## single Ag atom on freestanding 1H-MoS2 monolayer with two adjacent S column vacancies (four S atoms missing)
r2SCAN+rVV10 results
remark: not checked against measurements
activation energy for penetration of the sheet from the site where it lands: 2.89 eV

## interstitial H at the Σ5 (210)[001] symmetric tilt grain boundary in CsCl-type NiAl, 5.45 solute atoms per nm²
LAK + Landauer transport results
remark: the same calculation in r2SCAN missed its lab check on pure metals' clean boundaries; may not be converged
ΔRA relative to the clean boundary: 0.132 fΩ m²
specific resistance (resistance × area): 0.983 fΩ m²
⟨R⟩, average electron reflection probability: 49.9 %
Landauer conductance per unit area: 0.5078 ×10¹⁵ S/m²